Task: estimate the PBEsol ΔSCF on r2SCAN+rVV10 geometries result for a surface F atom (bonded to Si, and to Al of the adsorbate; level with the adsorbate-free surface's top heavy atom) beside intact adsorbed AlMe2Cl on β-Si3N4(0001) with 6.0 F and 6.0 NH per nm² (coverage 0.67 per nm²) (remark: its lab check passed, but had no case like this).
Answer: F 1s binding energy (referenced to the vacuum level of the adsorbate-free surface, calibrated to one measured line) 692.82 eV

Q: What does r2SCAN ΔSCF on r2SCAN+rVV10 geometries give for an F atom (bonded to Mo, and to Hf of the surface; one of 3 alike) of intact adsorbed MoF6 on fluorinated (001) surface of monoclinic HfO2 with a bridging F coverage of 7.6 nm⁻² (adsorbed at a surface density of 0.95 × 10¹⁴ per cm²) (remark: its lab check passed, but had no case like this; one of several forms of this termination; the surface is metastable, as it has a lower form; partly dissociated, with a bond stretched by over 18%; at best metastable, as a reacted form is lower)?
A: The F 1s binding energy (referenced to the vacuum level of the adsorbate-free surface, calibrated to one measured line) is 691.06 eV.

Q: What does r2SCAN ΔSCF on r2SCAN+rVV10 geometries give for a surface F atom (bonded to Al, and to Mo of the adsorbate; level with the adsorbate-free surface's top heavy atom; one of 2 alike) beside intact adsorbed MoO2Cl2 on AlN(10-10), with one F on each top Al and one H on each top N (adsorbed at a surface density of 1.08 × 10¹⁴ per cm²) (remark: its lab check passed, but had no case like this)?
A: The F 1s binding energy (referenced to the vacuum level of the adsorbate-free surface, calibrated to one measured line) is 692.02 eV.

Task: estimate the HSE06 ΔSCF on r2SCAN+rVV10 geometries result for an F atom (bonded to Si, and to Zr of the surface; F-Si 1.80 Å, F-surface Zr 2.22 Å) of intact adsorbed SiF4 on bare monoclinic ZrO2(-111) (coverage 0.75 per nm²) (remark: its lab check passed, but had no case like this; at best metastable, as a reacted form is lower).
Answer: F 1s binding energy (referenced to the vacuum level of the adsorbate-free surface, calibrated to one measured line) 690.51 eV

Q: What does PBEsol ΔSCF on r2SCAN+rVV10 geometries give for an F atom (in F6Mo; bonded to Mo, and to Zn of the surface; one of 3 alike) of reacted MoF6 (turned into F6MoO (with O from the slab, on Zn)) on hydroxylated wurtzite ZnO(10-10) slab with surface densities of 3.0 terminal OH, 3.0 bridging OH and 3.0 H2O per nm² (adsorbed at a surface density of 0.75 × 10¹⁴ per cm²) (remark: its lab check passed, but had no case like this; other products may be lower)?
A: The F 1s binding energy (referenced to the vacuum level of the adsorbate-free surface, calibrated to one measured line) is 688.88 eV.

Task: estimate the HSE06 ΔSCF result for an added F atom (bonded to 1 Hf at 1.92 Å; 0.7 Å into the amorphous SiO2 from the interface) at an O vacancy with added 2 F (charge 0; at the interface) in a stack of orthorhombic Hf0.5Zr0.5O2(100) on amorphous SiO2 (remark: atoms' shifts narrowly missed their lab check; one small model of the interface; the alloy is an ordered stand-in).
Answer: core-level F 1s binding energy (from the valence band maximum of orthorhombic Hf0.5Zr0.5O2, calibrated to one measured line) 680.47 eV

Q: What does r2SCAN ΔSCF on r2SCAN+rVV10 geometries give for an F atom (bonded to Mo; one of 2 alike) of intact adsorbed MoF6 on clean MgO(100) (adsorbed at a surface density of 0.71 × 10¹⁴ per cm²) (remark: its lab check passed, but had no case like this; a bond of the surface opens; less sure, as electrons probably drifted into a level that the hole pulls down)?
A: The F 1s binding energy (referenced to the vacuum level of the adsorbate-free surface, calibrated to one measured line) is 689.20 eV.

Task: estimate the HSE06 ΔSCF on r2SCAN+rVV10 geometries result for an F atom (bonded to C; one of 3 alike) of intact adsorbed CF3COOH on TiO2(101) (anatase, clean surface) (adsorbed at a surface density of 0.86 × 10¹⁴ per cm²) (remark: its lab check passed, but had no case like this).
Answer: F 1s binding energy (referenced to the vacuum level of the adsorbate-free surface, calibrated to one measured line) 693.77 eV